Simulation summary

Task: estimate the PBEsol result for the band of the umbrella of CH3 bonded to Al (one mode per cell) at the reacting site after the step O-SiMe3* + AlMe2(OiPr) → O-AlMe(OiPr)* + SiMe4 (earlier: SiMe3(NMe2) binds at O-H and loses NMe2 as HNMe2) on alpha-cristobalite SiO2 (101) surface carrying 4.9 × 10¹⁴ single silanols/cm² (1.6 nm² cell) (remark: such values missed their lab check in r2SCAN+rVV10; the product may have lower forms).
Answer: harmonic wavenumber 1171 cm-1

Task: estimate the r2SCAN ΔSCF on r2SCAN+rVV10 geometries result for an O atom (in C11H10Co2O5; bonded to C, and to 3 Mo of the surface) of the adsorbed product of the step CCTBA → CO* + C11H10Co2O5* (CCTBA dissociates at its Co-C bond) on clean Mo(110) (coverage 0.89 per nm²) (remark: not checked against measurements; the product may have lower forms).
Answer: core-level O 1s binding-energy shift (relative to O bonded to C in gaseous CCTBA, after adding the adsorbate-free surface's work function) -2.99 eV, initial-state part of the O 1s shift (relative to O bonded to C in gaseous CCTBA, after adding the adsorbate-free surface's work function) 0.18 eV and final-state (screening) part of the O 1s shift (relative to O bonded to C in gaseous CCTBA, after adding the adsorbate-free surface's work function) -3.17 eV

Task: estimate the r2SCAN+rVV10 result for the band of the skeletal bend at Mo bonded to four O (mixed with the motion of the slab's own bonds; one mode per cell) at the reacting site after the step O-H* + O-MoO2Cl* → (O)2MoO2* + HCl (earlier: MoO2Cl2 binds at O-H and loses Cl as HCl) on Si(100)-(2×1), with one OH and one H on each dimer, and every OH on the same side of the row (1.2 nm² cell) (remark: the product may have lower forms; less sure, as it couples to atoms that were held).
Answer: harmonic wavenumber 337 cm-1 and harmonic wavenumber with D in place of H 337 cm-1

Task: estimate the HSE06 result for Si on C's site next to vanadium (V, which isn't a vacancy) on Si's site in 4H-SiC in P63mc (in its lowest form at each charge) (remark: not checked against measurements).
Answer: relaxation volume (charge -1, Fermi level at the valence band top) 18.2 Å³, relaxation volume (charge -1, Fermi level at the conduction band bottom) 17.8 Å³, slope of the formation energy with tensile biaxial strain in the (001) plane (charge -1, Fermi level at the valence band top) -551 meV/% and slope of the formation energy with tensile strain under uniaxial stress along [100] (charge -1, Fermi level at the valence band top) -218 meV/%

Task: estimate the RPBE on rescaled r2SCAN geometries result for a suspended (110)-oriented film, 1.14 nm in thickness, of Si2Ti in Cmcm, #63 (20 atomic layers, both faces Si-terminated and cut 0.40 Å above the next Si layer) (remark: this method missed its lab check on elements' work functions).
Answer: work function 4.86 eV

Task: estimate the HSE06 result for a substitutional Sr impurity at the Ga site in monoclinic Ga2O3 (charge +1, spin 1, on the Ga site with 6 O at a mean 2.00 Å, about Cs symmetry, nucleus: Ga with 6 O at 1.93 to 2.07 Å, 2.07 Å from the atom with the most spin, mean of 2 alike) (remark: a lower, rearranged state exists).
Answer: quadrupole coupling eQVzz/h of ⁶⁹Ga 15.0 MHz, field-gradient asymmetry η 0.88, net spin on the atom (in its Voronoi cell) -0.003 electrons, net s spin on the atom (in its PAW sphere) -0.002 electrons, net p spin on the atom (in its PAW sphere) -0.003 electrons and net d spin on the atom (in its PAW sphere) 0.001 electrons

Task: estimate the r2SCAN-D4/SMD//B3LYP-D4 result for the oxidation of the Si-Si linkage in SiH2(SiH3)-SiH3 (a molecular model of silicon) in aqueous media with H2O2 as the oxidant (1 further explicit water, etchant at 1 mol/L, multistep oxidation) (remark: this method missed its lab check).
Answer: Gibbs energy of the reactant complex relative to the separated reactants (25 °C) 27.0 kJ/mol, Gibbs energy of the first transition state relative to the separated reactants (Si-O forms, 25 °C) 132.7 kJ/mol, Gibbs energy of the intermediate relative to the separated reactants (with the bond whole, 25 °C) 126.5 kJ/mol, Gibbs energy of the second transition state relative to the separated reactants (Si-O forms, Si-Si breaks and O-O breaks, 25 °C) 118.8 kJ/mol and Gibbs energy of the product complex relative to the separated reactants (25 °C) -452.5 kJ/mol

Q: What does one-shot HSE06 on r2SCAN+rVV10 orbitals and geometries give for a free-standing (110) film of 10 cation layers cut from zinc blende (F-43m) GaN (indexed on a 4.5 × 4.5 × 4.5 Å cell, 2×2 cell, with 3 HF taken up on each face per 57 Å² cell) (remark: not checked against measurements; sensitive to the arrangement of H; the k-mesh can miss a band edge)?
A: The ionisation energy (mean of both faces) is 7.74 eV, the electron affinity (mean of both faces) is 4.83 eV and the calculated band gap (counting any surface states) is 2.91 eV.

Task: estimate the r2SCAN result for diffusion of the pair of substitutional S and a vacancy on Si sites along the coincidence interface of Si-terminated CoSi2(111) with Ta-terminated WC-type TaN(0001) (matched at 7:12 surface cells, rotated by 10.9°, TaN strained by -2.2% and -2.2%) (remark: this method missed its lab check; an idealized interface).
Answer: segregation energy from the same defect in bulk CoSi2 (negative if bound) -1.89 eV

Q: What does rev-vdW-DF2 on r2SCAN+rVV10 geometries give for one Ar atom in Na2Si2O5 with an amorphous structure (at one cell's lowest site, centred 3.01 Å from the nearest atom of the undisturbed glass, closest contact Ar to Na 3.04 Å) (remark: not checked against measurements; a learned potential made the glass)?
A: The solution energy (from the free gas, negative if bound) is -0.16 eV.

Q: What does a mean-field microkinetic model on r2SCAN+rVV10//rev-vdW-DF2 (worse than guessing on published processes) give for the Ru(Me-amd)2(CO)2/N2H4 thermal ALD process for Ru on Ru(10-11) (doses: 10 Pa for 2 s then 100 Pa for 10 s, with 5 s purges, Me-amd: N,N'-dimethylacetamidinate) (remark: this model missed its lab check; the precursor already loosens a ligand as it lands; the model has no sink for the precursor's carbon, so any that stays limits growth)?
A: The lowest temperature of the ALD window (scanned from 50 to 400 °C) is 325 °C.

Task: estimate the r2SCAN on HSE06 geometries result for a complex of a substitutional Ti impurity at the Mg site and a substitutional Al impurity at the Mg site in B1 MgO (charge 0, spin 3/2, about C2v symmetry, nucleus: Ti with 6 O at 2.23 to 2.24 Å, part of the defect and with the most spin).
Answer: net spin on the atom (in its Voronoi cell) 2.152 electrons

Q: What does r2SCAN-D4/SMD//B3LYP-D4 give for the wet-etch step in which H3PO4 in water breaks the Ta-O bond of the Ta2O5 cluster model TaO(OH)2-OTaO(OH)2 (6 further explicit waters, etchant at 1 mol/L, a path on which the metal first binds the new group) (remark: this method missed its lab check; includes the metal's uptake of water; the metal may hold too few waters; forms with a further bridge, which can be much lower, were left out)?
A: The Gibbs energy of the product complex relative to the separated reactants (25 °C) is -99.1 kJ/mol.

Q: What does rev-vdW-DF2 give for a 4-atom Sb cluster on hydroxylated monoclinic HfO2(-111), with 2.3 terminal OH and 2.3 bridging OH per nm² (unreacted with the surface) (remark: the same calculation in r2SCAN+rVV10 missed its lab check; the flat form isn't level)?
A: The energy of the heaped or upright form less the flat-lying form is -0.90 eV.

Q: What does DD-r2SCAN give for Ni on Ga's site in zinc-blende GaSb in F-43m (net spin 2 μB at charge -1 and 1 μB at charge -2)?
A: The transition level above valence band (-1/-2) is 0.69 eV and the transition level below conduction band (-1/-2) is 0.02 eV.

Task: estimate the r2SCAN+rVV10 result for monoclinic (P21/c) ZrO2 with Al on 6.25% of the cation sites and compensating vacancies on 1.56% of the O sites, with the dopants filling adjacent cation planes in turn, normal to the polar phase's c axis (stress-free, Zr30Al2O63 cell).
Answer: mean static permittivity (at fixed strain) 19.4, lowest principal static permittivity (at fixed strain) 16.5, middle principal static permittivity (at fixed strain) 19.9 and highest principal static permittivity (at fixed strain) 21.8

Task: estimate the r2SCAN result for a F interstitial defect in B2Hf in P6/mmm, #191 (under 1 bar each of HF and H2, if no compound forms) (remark: not checked against measurements).
Answer: log10 of the solubility in F atoms per host atom (100 °C) -84.6, log10 of the solubility in F atoms per host atom (400 °C) -49.2 and log10 of the solubility in F atoms per host atom (800 °C) -32.8

Task: estimate the r2SCAN result for (100) cleavage through a layer of substitutional O on N sites in NTi in Fm-3m, #225 (2.79 O per nm² or 1 per 4 primitive cells of the plane, neutral cell, cut between atomic planes 2.12 Å apart, with Ti and N outermost on both sides).
Answer: rigid separation energy (at a rigid opening of 0.25 Å) 0.461 J/m², rigid separation energy (at a rigid opening of 0.38 Å) 0.855 J/m², rigid separation energy (at a rigid opening of 0.45 Å) 1.072 J/m², rigid separation energy (at a rigid opening of 0.65 Å) 1.649 J/m², rigid separation energy (at a rigid opening of 0.9 Å) 2.207 J/m² and rigid separation energy (at a rigid opening of 1.4 Å) 2.841 J/m²

Task: estimate the HSE06 on r2SCAN geometries result for an In atom (bonded to 5 O; 3.80 Å from the defect) at an O vacancy with one H 3.5 Å away (charge -1; as H on metal; the missing O was bonded to 1 In and 3 Zn; the metals nearest to the vacant site are Zn at 1.5 Å, Zn at 2.0 Å, Zn at 2.1 Å, In at 2.1 Å and In at 3.5 Å) in amorphous In-Zn mixed oxide with a molar In-to-Zn ratio of 1:3 (remark: such values missed their lab check, which had only other elements; a learned potential made the glass; it may ionize in a larger cell; metals trap two of the electrons, and in HSE06 such forms are almost never as stable as charge +1).
Answer: quadrupole coupling C_Q of ¹¹⁵In 241 MHz

Q: What does HSE06-D3(BJ)//r2SCAN+rVV10 give for the etch step (*GeH)(*Si)2Si(OH) + HF(g) + H2O(g) → (*Si)2SiF(OH) + *GeH2 + H2O(g) (HF breaking the Si-Ge dimer bond, with H2O as the proton's relay) on Si0.5Ge0.5(100) with each Si–Ge dimer capped by OH at Si and H at Ge, alternating sides along the row (at the Si that starts bonded to O at 1.66, Si at 2.35, Si at 2.36 and Ge at 2.47 Å, whose 2.47 Å bond breaks, 1.22 nm² cell) (remark: not checked against measurements; one random arrangement of the alloy)?
A: The co-adsorption energy of both molecules before reaction (negative if bound) is -1.18 eV, the reaction energy (from the separated reactants to the separated products) is -1.37 eV, the reaction energy (from the separated reactants to the adsorbed products, before desorption) is -1.67 eV and the desorption energy of the gaseous product is 0.30 eV.

Task: estimate the PW6B95-D3(BJ)//ωB97X-D3(BJ) result for the protonolysis reaction PtF6(g) + HI(g) → PtF5I(g) + HF(g) (remark: the same calculation in ωB97M-V missed its lab check on activation energies; one step's saddle wasn't found in DFT; strong spin-orbit coupling is left out).
Answer: transition-state enthalpy at 298 K (relative to the separated reactants, triplet path, step 2 of 2) -169.2 kJ/mol

Q: What does LAK with a full core hole on r2SCAN geometries give for the O atom (of those within 4 Å) whose 1s level changes most at an O vacancy (charge 0) in amorphous 1:1:4 indium-gallium-zinc oxide (remark: such values missed their lab check; a learned potential made the glass; some sites may ionize in a larger cell; some sites include a lasting rearrangement of the glass)?
A: The shift of the centroid of the O K-edge absorption (relative to the same atom without the defect, mean over 25 sites) is -0.07 eV, the shift of the centroid of the O K-edge absorption (relative to the same atom without the defect, lowest of 25 sites) is -0.47 eV, the shift of the centroid of the O K-edge absorption (relative to the same atom without the defect, highest of 25 sites) is 0.28 eV, the scatter (1σ) of the shift of the centroid of the O K-edge absorption (over 25 sites) is 0.19 eV, the shift of the centroid of the O K-edge absorption (relative to the same atom without the defect, mean over the 5 sites where it's bonded to 1 Ga and 3 Zn) is -0.04 eV and the shift of the centroid of the O K-edge absorption (relative to the same atom without the defect, mean over the 3 sites where it's bonded to 2 In and 2 Zn) is 0.05 eV.

Task: estimate the r2SCAN+rVV10 result for strontium-doped tetragonal Hf0.5Zr0.5O2 (space group P42/nmc) with Sr on 6.25% of its cation sites and compensating vacancies on 3.12% of its O sites (clamped to the polar phase's (111) plane at +2% biaxial strain, in its own lowest orientation, one quasi-random Hf15Zr15Sr2O62 cell) (remark: the tetragonal cell is distorted, and is tetragonal only on average).
Answer: mean in-plane stress (positive if tensile) 4.1 GPa

Task: estimate the harmonic transition-state theory on rev-vdW-DF2 result for (CH3)2NNH2* → N(CH3)2* + NH2* on CO-precovered Ir(111) (7.8 CO/nm²) (1.03 nm² cell) (remark: this method missed its lab check on clean surfaces' barriers; the layer rearranges into a higher form than its reference, and a lower one may exist; may be too fast, as any rise to the separated fragments isn't counted).
Answer: log10 of the forward rate constant in s⁻¹ (200 °C) 7.2, log10 of the forward rate constant in s⁻¹ (300 °C) 8.4 and log10 of the forward rate constant in s⁻¹ (400 °C) 9.3

Q: What does r2SCAN+rVV10 give for a C atom (in C7H20NSi, which has no bond to the surface; bonded to 2 H, N and C; one of 2 alike) of reacted SiMe3(NEt2) (turned into C7H20NSi (with H from the slab, with no bond to the surface)) on TiO2(001) (anatase, hydroxylated, terminal OH at 4.7 nm⁻²) (coverage 0.78 per nm²) (remark: the real surface's full reconstruction is left out; other products may be lower)?
A: The bond length C-H is 1.09 Å, the bond length C-N is 1.50 Å, the bond length C-C is 1.51 Å and the height above the adsorbate-free surface's top heavy atom is 2.7 Å.

Q: What does ωB97M-V/SMD//B3LYP-D4 give for INT1 for aqueous HF2⁻/NH4⁺-mediated Si–Ge cleavage in SiH(OH)2–GeH3 (SiGe cluster model) (3 further explicit waters, etchant at 1 mol/L, its parts already together, associative path; at this point: adduct)?
A: The Si-Ge Wiberg bond order (bond to the leaving group) is 0.89, the intrinsic atomic orbital charge on the central Si is 1.30 e, the intrinsic atomic orbital charge on the leaving Ge is 0.12 e and the Si-F Wiberg bond order (new bond) is 0.41.

Task: estimate the harmonic transition-state theory on optB88-vdW//rev-vdW-DF2 result for the reaction Co(EtCp)2* → Co(cyclo[C(CHCH3)CHCHCHCH])(EtCp)* + H* on Si-terminated CoSi2(111) precovered with 16.1 Si per nm² (1.49 nm² cell) (remark: the same calculation in rev-vdW-DF2 missed its lab check on clean surfaces' barriers; may be too fast, as any rise to the separated fragments isn't counted).
Answer: log10 of the forward rate constant in s⁻¹ (200 °C) 1.5, log10 of the forward rate constant in s⁻¹ (300 °C) 3.5, log10 of the forward rate constant in s⁻¹ (400 °C) 4.9 and log10 of the reaction probability per collision from the gas (300 °C) -0.8

Q: What does rev-vdW-DF2 give for the band of the Si-O stretch of OH bonded to Ga and Si (one mode per cell) at the reacting site after the step O-SiH2(NHtBu)* + H2O → O-SiH2(OH)* + tBuNH2 (earlier: SiH2(NHtBu)2 binds at O-H and loses NHtBu as tBuNH2) on amorphous InGaZnO4 surface carrying 6.9 × 10¹⁴ OH/cm² (1.2 nm² cell) (remark: such values missed their lab check in r2SCAN+rVV10; one small patch, and a learned potential made the glass; the product may have lower forms)?
A: The harmonic wavenumber is 786 cm-1.

Task: estimate the DD-PBE0 on HSE06 geometries result for a complex of a substitutional N impurity at the O site and a substitutional C impurity at the O site in monoclinic O2Zr in P21/c, #14 (charge 0, spin 1/2, on the O site with 4 Zr at a mean 2.21 Å and the O site with 3 Zr at a mean 2.09 Å, about C1 symmetry, nucleus: Zr with 6 O at 2.07 to 2.31 Å and 1 C at 2.41 Å, 3.69 Å from the atom with the most spin) (remark: this charge is never the stable one; the sign means little, as η is near 1).
Answer: quadrupole coupling eQVzz/h of ⁹¹Zr -34.7 MHz

Task: estimate the HSE06 result for an N vacancy near the interface of Si2N2O on Si(001) (4.3 Å into the amorphous Si2N2O from interface 1, at a site bonded to 3 Si) (remark: one site in one model; this method missed its lab check).
Answer: effective correlation energy U (charge 0) 0.74 eV

Task: estimate the r2SCAN result for the bound S–vacancy pair, with the vacancy on the C site, in CTa in Fm-3m, #225 (S next to 6 Ta and 12 C) (remark: rough, from a coarse k-mesh).
Answer: relaxation volume 10.2 Å³

Q: What does PBE0-D3(BJ)/SMD//B3LYP-D4 give for aqueous-phase Si–O bond breaking in the Si(OH)3-OB(OH)2 borosilicate-glass cluster model by HF and HCl (3 further explicit waters, etchant at 1 mol/L, its parts already together, associative path) (remark: this method missed its lab check)?
A: The Gibbs energy barrier at 25 °C (largest rise from the reactants or any minimum reached first) is 54.4 kJ/mol and the log10 of the Eyring rate per bond in s⁻¹ (25 °C, 1 mol/L of preassociated etchant) is 3.3.